Simulation summary

Compound  Symmetry  Theory  Volume [Å³ per atom]
CsCuF₃  P4/mbm, #127  r²SCAN  16.3
Cd4S3Te  Cm  HSE  27.8